[HSE06 on r2SCAN geometries] amorphous InGaZnO4, O atom (bonded to 1 In and 2 Ga; 2.02 Å from the defect) at an O vacancy (charge +2; the missing O was bonded to 1 In, 2 Ga and 1 Zn; nearest metals Ga at 2.2 Å, Ga at 2.2 Å, In at 2.3 Å, Zn at 2.7 Å and In at 3.3 Å) (remark: such values missed their lab check; a learned potential made the glass): NQCC C_Q for ¹⁷O = 4.77 MHz